Calculations on WSSe [R3m] with PET-OMat-S (machine-learned potential) (remark: doubtful: it includes the strain energy of another functional's geometry) yield a ΔE$_{f}$ of -0.65 eV per atom.